With PBEsol, we obtain for monoclinic Ag₆Ge₂O₇ (P2₁) (-2% [001] uniaxial strain) (remark: doubtful: the gap is so narrow that the bands may be crossed or inverted) a calculated band-gap energy of 0.05 eV.